{"formula": "Cl deposited randomly on bcc Mo(110) to an areal density of 3.6 atoms nm⁻² and annealed", "case": "arithmetic mean, n = 2 samples, simulation cell 112 Å² in area", "xc": "LAK + Boltzmann transport", "remark": "the same calculation in r2SCAN missed its lab check", "diffuseness 1 - p of electron scattering (share of drift momentum lost, 0 if specular)": 0.524, "added resistivity times thickness per surface of a thick film (averaged over current directions) [μΩ cm nm]": 5.70, "added resistivity times thickness per surface of a thick film (current along [001]) [μΩ cm nm]": 6.39, "added resistivity times thickness per surface of a thick film (current along [1-10]) [μΩ cm nm]": 5.01}
{"formula": "nickel", "sg": "Fm-3m", "case": "kink in a step parallel to the [011] direction on the (100) facet, non-reconstructed (11 -2 1) vicinal model, 7.3 Å between kinks, 9.0 Å terraces, Ni site with CN = 6 for r_cut = 2.94 Å", "xc": "GGA-PBEsol", "outward displacement from the bulk site (normal to the vicinal surface) [Å]": -0.14, "mean change in its bond lengths from the bulk [%]": -2.8, "centre of its occupied d states (relative to the Fermi level) [eV]": -1.62, "atomic magnetic moment [μB]": 0.77}
{"formula": "SiGe", "sg": "F-43m", "case": "recoil event initiated on the silicon sublattice, struck atom coordinated to 4 Ge, 144 atoms per cell, 0 K, momentum transfer along [0.34 0.92 -1], 49° off the direction to a bonded atom, Si lying 3.8 Å downrange at a lateral offset of 1.0 Å", "xc": "r²SCAN molecular dynamics", "remark": "not checked against measurements", "threshold displacement energy (for any lasting damage) [eV]": 10.4, "threshold displacement energy (for a Frenkel pair, not necessarily of the struck atom) [eV]": 10.4}
{"formula": "O2_i molecule in a-In-Ga-Zn-O at an In:Ga:Zn atomic ratio of 1:1:2", "case": "void-adjacent site whose q = 0 configuration is triplet O2 with neither O metal-bound", "xc": "HSE", "remark": "a learned potential made the glass; not checked against measurements, and a related check on crystals missed; one site in one model", "transition level below conduction band (0/-2) [eV]": 0.58, "transition level below conduction band (0/-1) [eV]": 0.98, "transition level below conduction band (-1/-2) [eV]": 0.18}
{"formula": "a-InGaZnO4 at a low density of 4.75 g/cm³", "case": "O atom (bonded to 1 In and 2 Ga; 3.09 Å from the defect) at an O vacancy (charge +2; the missing O was bonded to 1 In and 2 Ga; nearest metals Ga at 1.9 Å, Ga at 2.0 Å, In at 2.4 Å, Ga at 3.3 Å and Ga at 3.5 Å)", "xc": "r²SCAN", "remark": "not checked against measurements; a learned potential made the glass; without the cell's charged background, about 0.2 eV higher per unit of positive charge; with the core hole its sign may differ", "initial-state O 1s binding-energy shift (relative to its element's mean in the defect-free film) [eV]": 0.19, "initial-state O 1s binding-energy shift (relative to the same atom without the defect) [eV]": 0.25}
{"formula": "beta-gallium oxide", "sg": "C2/m", "case": "Fe atom occupying a Ga lattice site, charge 0, spin 5/2, on the Ga site with 6 O at a mean 2.00 Å, about Cs symmetry, nucleus: Fe with 6 O at 1.96 to 2.12 Å, part of the defect and with the most spin", "xc": "PBEsol on HSE06 geometries", "net spin on the atom (in its Voronoi cell) [electrons]": 4.057}
{"formula": "gas-phase reaction Ti(NMe2)2 → Ti(NMe2) + NMe2", "xc": "ωB97M-V//PBE0-D3(BJ)", "remark": "not checked against measurements; unsure, as CCSD(T) disagrees", "bond dissociation enthalpy at 298 K [kJ/mol]": 336.0, "Gibbs energy of reaction at 298 K and 1 bar [kJ/mol]": 284, "Gibbs energy of reaction at 500 K and 1 bar [kJ/mol]": 246, "Gibbs energy of reaction at 700 K and 1 bar [kJ/mol]": 209}
{"formula": "h-boron nitride", "sg": "P63/mmc", "case": "Mg atom occupying a B lattice site, at the measured lattice, charge -1, atom: B with 3 N at 1.38 to 1.48 Å, 2.5 Å from the defect", "xc": "r²SCAN ΔSCF", "remark": "such values missed their lab check, which had only other elements", "core-level B 1s binding-energy shift (relative to the perfect crystal) [eV]": -1.70, "initial-state part of the B 1s shift (relative to the perfect crystal) [eV]": -1.70, "final-state (screening) part of the B 1s shift (relative to the perfect crystal) [eV]": 0.00}
{"formula": "an extra O atom in amorphous Ta50N32O18", "case": "mean over cells, without zero-point energy", "xc": "PBEsol on rescaled r²SCAN geometries", "remark": "not checked against measurements; a learned potential made the glass", "solution energy at the most stable site (per atom, from triplet O2 gas) [eV]": -4.15}
{"formula": "the reactant complex of the gas-phase reaction Hf(N(CH3)2)3Cp + cyclo[OSiH2OSiH2] → Hf(OSiH2OSiH2N(CH3)2)(N(CH3)2)2Cp", "case": "singlet; second reactant: a molecular model of a siloxane ring of two Si; surface modeled: silica", "xc": "ωB97M-V//ωB97X-D3(BJ)", "remark": "not checked against measurements", "enthalpy at 298 K relative to the separated reactants [kJ/mol]": -71.8}
{"formula": "SiF2CH3 on the Si-terminated (110) surface of Mo5Si3", "xc": "RPBE//rev-vdW-DF2", "remark": "the same calculation in rev-vdW-DF2 missed its lab check", "formation energy (against CH4(g), SiH4(g), HF(g) and H2(g)) [eV]": -2.09}
{"formula": "Er-substituted polar orthorhombic Hf0.5Zr0.5O2 with Er on 6.25% of cation sites and 1.56% of the O sites vacant to compensate it", "case": "no applied stress, one quasirandom Hf15Zr15Er2O63 supercell, single-domain homogeneous reversal, Pbcm-mediated, O crossing from one side of the cation planes to the other", "xc": "GGA-PBEsol", "remark": "the same calculation in r2SCAN+rVV10 missed its lab check; real films switch at far lower fields", "intrinsic coercive field from the path's steepest slope (forward) [MV/cm]": 17.6, "intrinsic coercive field from the path's steepest slope (backward) [MV/cm]": 16.5}
{"formula": "bare Ru(0001)", "case": "full inhibitor layer of aniline (bound by aniline → C6H6N* + ½ H2), 1.57 nm² cell, 1.9 molecules per nm²", "xc": "optB88-vdW//r²SCAN+rVV10", "remark": "r2SCAN+rVV10 missed its lab check on layers' densities and losses", "mean reaction energy per molecule [eV]": -2.10, "reaction energy of putting back the most weakly held molecule [eV]": -1.85}
{"formula": "reaction Ta(N(CH3)2)3(NH2)* → Ta(HN(CH3)2)(N(CH3)2)2(NH)* on N-terminated ε-TaN(10-11)", "xc": "optB88-vdW//rev-vdW-DF2", "remark": "this method puts whole depositions too far uphill", "reaction energy (each species adsorbed separately) [eV]": -0.18}
{"formula": "reaction Ti(N(CH3)2)4* → Ti(CH3NCH2)(N(CH3)2)3* + H* on Si-terminated C54-TiSi2(111) precovered with 8.8 Si per nm²", "case": "slab cell with a surface area of 1.82 nm²", "xc": "rev-vdW-DF2", "remark": "the barrier may be far too high, as the path may not begin at the reactant's lowest pose; the search may have missed a lower arrangement of the layer", "C-H distance in the transition state (breaking bond) [Å]": 1.57, "magnitude of the transition state's imaginary frequency (rigid slab) [cm-1]": 420, "net Bader charge on the adsorbate in the transition state [e]": 0.04, "zero-point correction to the forward barrier [eV]": -0.17}
{"formula": "reaction (EtCp)* → cyclo[C(CHCH3)CHCHCHCH]* + H* on Ni-terminated δ-Ni2Si(100) (axes b < a < c)", "xc": "rev-vdW-DF2", "remark": "not checked against measurements", "reaction energy (each species adsorbed separately) [eV]": -0.07}
{"formula": "reaction Ir(MeCp)(cod)(g) + 28 HCOOH(g) → Ir(s) + 42 CO(g) + 47/2 H2(g) + 14 H2O(g)", "case": "cod: 1,5-cyclooctadiene", "xc": "rev-vdW-DF2", "remark": "this method missed its lab check, putting depositions too far uphill", "electronic reaction energy [eV]": 45.69, "reaction free energy with each gas at 1 bar (200 °C) [eV]": 4.10, "reaction free energy with each gas at 1 bar (300 °C) [eV]": -3.07, "reaction free energy with each gas at 1 bar (400 °C) [eV]": -10.27}
{"formula": "bare m-HfO2(001) surface", "case": "C atom (in C2H5S; bonded to 2 H, C and S) of reacted EtSH (split into C2H5S (on Hf) and H (on O)), adsorbed at a surface density of 0.95 × 10¹⁴ per cm²", "xc": "PBEsol ΔSCF on r²SCAN+rVV10 geometries", "remark": "not checked against measurements; the surface is metastable, as it has a lower form; other products may be lower", "core-level C 1s binding-energy shift (relative to C bonded to 2 H, C and S in gaseous EtSH) [eV]": -1.18}
{"formula": "methylated amorphous SiO2 (a model of SiOCH), with 2.8 Si-CH3 and 1.4 OH per nm²", "case": "bis(acetylacetonato)dicarbonylruthenium adsorbed, 1.45 nm² cell", "xc": "ωB97M-V//r²SCAN+rVV10", "remark": "not checked against measurements; one patch of a glass that a learned potential made; the slab may have a lower form", "molecular adsorption energy (negative if bound) [eV]": -1.18}
{"formula": "clean Cu(111)", "case": "tricarbonyl(trimethylenemethane)ruthenium adsorbed on a full inhibitor layer of aniline (bound by aniline → C6H6N* + ½ H2; 5.4 per nm²), less one molecule per cell,, in-plane cell area 1.48 nm²", "xc": "optB88-vdW//r²SCAN+rVV10", "remark": "not checked against measurements", "molecular adsorption energy (negative if bound) [eV]": -0.64}
{"formula": "GaN (wurtzite), Mg content 8.33% and Zr content 8.33% of cation sites", "case": "unstressed single-domain crystal, disorder represented by a single Ga40Mg4Zr4N48 quasirandom cell", "xc": "DFT-LDA", "remark": "not checked against measurements", "piezoelectric constant e33 [C/m²]": 1.31, "piezoelectric constant e31 [C/m²]": -0.54, "piezoelectric constant e15 [C/m²]": -0.33, "piezoelectric constant e31,f of a clamped film [C/m²]": -0.98}
{"formula": "reaction CH2C(C)CH* → CH2CC* + CH* on Al-terminated RuAl(100) precovered with 1.9 tmm per nm²", "case": "1.07 nm² cell, tmm: trimethylenemethane", "xc": "rev-vdW-DF2", "remark": "the barrier may be far too high, as the path may not begin at the reactant's lowest pose", "C-C distance in the transition state (breaking bond) [Å]": 2.23, "magnitude of the transition state's imaginary frequency (rigid slab) [cm-1]": 280, "net Bader charge on the adsorbate in the transition state [e]": -3.69, "zero-point correction to the forward barrier [eV]": -0.11}
{"formula": "gas-phase ligand-exchange reaction SiH(CH3)3 + Si2H6 → SiH2(CH3)2 + CH3SiH2SiH3", "xc": "transition-state theory with Eckart tunneling on r²SCAN-D4//ωB97X-D3(BJ)", "remark": "not checked against measurements", "log10 of the rate constant in cm³ molecule⁻¹ s⁻¹ (100 °C, high-pressure limit)": -54.3, "log10 of the rate constant in cm³ molecule⁻¹ s⁻¹ (200 °C, high-pressure limit)": -46.0, "log10 of the rate constant in cm³ molecule⁻¹ s⁻¹ (300 °C, high-pressure limit)": -40.5, "log10 of the rate constant in cm³ molecule⁻¹ s⁻¹ (400 °C, high-pressure limit)": -36.7}
{"formula": "zinc blende indium arsenide", "case": "Hf atom occupying an In lattice site, charge state +1, free-carrier scattering neglected, defect concentration 1 × 10²⁰ cm⁻³", "xc": "r²SCAN + T-matrix and Boltzmann transport", "remark": "this method missed its lab check on dopants that give free carriers; the defect's scattering is probably a little low; the host's gap nearly or wholly closes in this functional", "lattice thermal conductivity at 300 K (free paths limited by boundaries to 20 nm) [W/(m K)]": 2.88, "lattice thermal conductivity at 300 K (free paths limited by boundaries to 100 nm) [W/(m K)]": 5.87, "lattice thermal conductivity at 300 K (free paths limited by boundaries to 1000 nm) [W/(m K)]": 10.9}